r2SCAN meta-GGA predicts that Sr2MgPd2 in Immm has a D_calc of 5.34 g/cc, an energy relative to competing phases of 3 meV per atom, a cohesive energy of 3.27 eV/atom and an electronic density of states at the Fermi level N(EF) of 0.44 per eV per atom.
r2SCAN meta-GGA predicts that Ti2Ta3C3N2 in I4/mmm has a D_calc of 11.07 g/cc, an energy relative to competing phases of 37 meV per atom and a cohesive energy of 7.72 eV/atom.
r2SCAN meta-GGA predicts that Tl2Fe5O9 in P-3m1 has a D_calc of 6.41 g/cc, a cohesive energy of 4.78 eV/atom and an electronic density of states at the Fermi level N(EF) of 0.164 per eV per atom.
r2SCAN meta-GGA predicts that monoclinic rubidium thallium molybdenum iodide (Rb₂Tl₃Mo₂I₁₁) in Cm has a D_calc of 5.18 g/cc and a cohesive energy of 2.60 eV/atom.
r2SCAN meta-GGA predicts that hexagonal niobium platinum boride (Nb₅Pt₃B) in P6₃/mcm has a D_calc of 12.35 g/cc, an energy relative to competing phases of 43 meV per atom, a cohesive energy of 6.80 eV/atom and an electronic density of states at the Fermi level N(EF) of 0.74 per eV per atom.
r2SCAN+rVV10 predicts that Gd2SnBr2 in P-3m1 has a D_calc of 6.21 g/cc, an energy relative to competing phases of 45 meV per atom, a cohesive energy of 4.50 eV/atom and an electronic density of states at the Fermi level N(EF) of 0.06 per eV per atom.
r2SCAN+rVV10 predicts that rhombohedral bismuth arsenide (BiAs₃) in R3̄m has a D_calc of 6.87 g/cc, an energy relative to competing phases of 28 meV per atom, a cohesive energy of 2.93 eV/atom and an electronic density of states at the Fermi level N(EF) of 0.12 per eV per atom.
r2SCAN meta-GGA predicts that ErPt2Sn in P63/mmc has a D_calc of 14.18 g/cc, an energy relative to competing phases of -25 meV per atom and an electronic density of states at the Fermi level N(EF) of 0.42 per eV per atom.